Q: What does r2SCAN with spin–orbit coupling give for HgZnO2 in R-3m (remark: The undoped crystal's own electrons and holes change the coefficient by 10 μV/K or more up to 10¹⁸ per cm³ at 900 K, and the second set's often at heavier doping and lower temperature too. Those values hang on the gap, and on giving electrons and holes the same relaxation time. r2SCAN usually makes a gap too narrow. HSE06 gives these bands a gap of 2.28 eV)?
A: The Seebeck coefficient S of the undoped material at 600 K is -470 μV K⁻¹ and the Seebeck coefficient S of the undoped material at 900 K is -297 μV K⁻¹.

Task: estimate the HSE06 with spin–orbit coupling result for BiTe₂ in #12.
Answer: S (undoped, third-best conducting axis, 300 K) -15 μV K⁻¹, S (undoped, third-best conducting axis, 600 K) -40 μV K⁻¹ and S (undoped, third-best conducting axis, 900 K) -69 μV K⁻¹

Q: What does r2SCAN with spin–orbit coupling give for Ag₂CdSiSe₂S₂ in #42 (remark: The undoped crystal's own electrons and holes change the coefficient by 10 μV/K or more up to 10¹⁸ per cm³ at 900 K, and the second set's often at heavier doping and lower temperature too. Those values hang on the gap, and on giving electrons and holes the same relaxation time. r2SCAN usually makes a gap too narrow. HSE06 gives these bands a gap of 1.54 eV)?
A: The thermopower S (undoped, a direction, 600 K) is -261 μV K⁻¹, the thermopower S (undoped, a direction, 900 K) is -175 μV K⁻¹, the thermoelectric power of the undoped crystal parallel to the b axis at 600 K is -665 μV K⁻¹, the thermoelectric power of the undoped crystal parallel to the b axis at 900 K is -470 μV K⁻¹, the Sc (undoped, 600 K) is -826 μV K⁻¹ and the Sc (undoped, 900 K) is -558 μV K⁻¹.

Q: What does r2SCAN with spin–orbit coupling give for Pd2OF2 in I41/amd (remark: The undoped crystal's own electrons and holes change the coefficient by 10 μV/K or more up to 10¹⁹ per cm³ at 900 K, and the second set's often at heavier doping and lower temperature too. Those values, of which some even have their sign reversed, hang on the gap, and on giving electrons and holes the same relaxation time. r2SCAN usually makes a gap too narrow. HSE06 gives these bands a gap of 2.87 eV; The holes are so heavy that they may hop rather than move in bands, which the calculation assumes)?
A: The Seebeck coefficient S of the undoped material at 600 K is -559 μV K⁻¹ and the Seebeck coefficient S of the undoped material at 900 K is -442 μV K⁻¹.

Q: What does r2SCAN with spin–orbit coupling give for Ag₂SnSiTe₄ in #42 (remark: The undoped crystal's own electrons and holes change the coefficient by 10 μV/K or more up to 10¹⁸ per cm³ at 600 K and up to 10¹⁹ at 900 K, and the second set's often at heavier doping and lower temperature too. Those values, of which some even have their sign reversed, hang on the gap, and on giving electrons and holes the same relaxation time. r2SCAN usually makes a gap too narrow. HSE06 gives these bands a gap of 0.70 eV)?
A: The Sc (undoped, 300 K) is -198 μV K⁻¹, the Sc (undoped, 600 K) is -106 μV K⁻¹ and the Sc (undoped, 900 K) is -81 μV K⁻¹.

Q: What does r2SCAN with spin–orbit coupling give for AgInSe2 in Pna21 (remark: The undoped crystal's own electrons and holes change the coefficient by 10 μV/K or more up to 10¹⁸ per cm³ at 600 K and up to 10¹⁹ at 900 K, and the second set's often at heavier doping and lower temperature too. Those values, of which some even have their sign reversed, hang on the gap, and on giving electrons and holes the same relaxation time. r2SCAN usually makes a gap too narrow. HSE06 gives these bands a gap of 0.99 eV)?
A: The thermopower S (undoped, a direction, 300 K) is -526 μV K⁻¹, the thermopower S (undoped, a direction, 600 K) is -309 μV K⁻¹, the thermopower S (undoped, a direction, 900 K) is -221 μV K⁻¹, the thermoelectric power of the undoped crystal parallel to the b axis at 300 K is -728 μV K⁻¹, the thermoelectric power of the undoped crystal parallel to the b axis at 600 K is -366 μV K⁻¹ and the thermoelectric power of the undoped crystal parallel to the b axis at 900 K is -251 μV K⁻¹.

Q: What does HSE06 with spin–orbit coupling give for Zr2NiRuBi2 in I-42d?
A: The Seebeck coefficient S of the undoped material at 600 K is -20 μV K⁻¹ and the Seebeck coefficient S of the undoped material at 900 K is -31 μV K⁻¹.

Task: estimate the r2SCAN with spin–orbit coupling result for La₄N₂Te₂Se in #12 (remark: The undoped crystal's own electrons and holes change the coefficient by 10 μV/K or more up to 10¹⁸ per cm³ at 900 K, and the second set's often at heavier doping and lower temperature too. Those values hang on the gap, and on giving electrons and holes the same relaxation time. r2SCAN usually makes a gap too narrow. HSE06 gives these bands a gap of 1.21 eV).
Answer: undoped Seebeck coefficient along the best-conducting direction at 600 K -690 μV K⁻¹, undoped Seebeck coefficient along the best-conducting direction at 900 K -440 μV K⁻¹, thermoelectric power of the undoped crystal along its second-best conducting axis at 600 K 837 μV K⁻¹, thermoelectric power of the undoped crystal along its second-best conducting axis at 900 K 604 μV K⁻¹, S (undoped, third-best conducting axis, 600 K) 430 μV K⁻¹ and S (undoped, third-best conducting axis, 900 K) 350 μV K⁻¹

Q: What does r2SCAN with spin–orbit coupling give for Ag₆MgF₈ in #148 (remark: The undoped crystal's own electrons and holes change the coefficient by 10 μV/K or more up to 10¹⁸ per cm³ at 600 K and up to 10²⁰ at 900 K, and the second set's often at heavier doping and lower temperature too. Those values, of which some even have their sign reversed, hang on the gap, and on giving electrons and holes the same relaxation time. r2SCAN usually makes a gap too narrow. HSE06 gives these bands a gap of 2.28 eV; The holes are so heavy that they may hop rather than move in bands, which the calculation assumes)?
A: The Seebeck coefficient S of the undoped material at 600 K is -762 μV K⁻¹ and the Seebeck coefficient S of the undoped material at 900 K is -510 μV K⁻¹.

Q: What does HSE06 with spin–orbit coupling give for K₂PdSe₂ in #71?
A: The Seebeck coefficient S of the undoped material at 900 K is -249 μV K⁻¹.

Q: What does r2SCAN with spin–orbit coupling give for Cs2PdI6 in Fm-3m (remark: The undoped crystal's own electrons and holes change the coefficient by 10 μV/K or more up to 10²⁰ per cm³ at 300 K, up to 10²⁰ at 600 K and up to 10²¹ at 900 K, and the second set's often at heavier doping and lower temperature too. Those values, of which some even have their sign reversed, hang on the gap, and on giving electrons and holes the same relaxation time. r2SCAN usually makes a gap too narrow. HSE06 gives these bands a gap of 0.40 eV)?
A: The Seebeck coefficient S of the undoped material at 300 K is -87 μV K⁻¹, the Seebeck coefficient S of the undoped material at 600 K is -69 μV K⁻¹ and the Seebeck coefficient S of the undoped material at 900 K is -56 μV K⁻¹.

Q: What does r2SCAN with spin–orbit coupling give for Nb₃Ru₅B₂ in #127 (remark: The undoped crystal's own electrons and holes change the coefficient by 10 μV/K or more up to 10²¹ per cm³ at 300 K, up to 10²¹ at 600 K and up to 10²¹ at 900 K, and the second set's often at heavier doping and lower temperature too. Those values hang on the overlap, and on giving electrons and holes the same relaxation time. r2SCAN can close a real gap)?
A: The Seebeck coefficient S of the undoped material at 300 K is 7 μV K⁻¹, the Seebeck coefficient S of the undoped material at 600 K is 8 μV K⁻¹ and the Seebeck coefficient S of the undoped material at 900 K is 5 μV K⁻¹.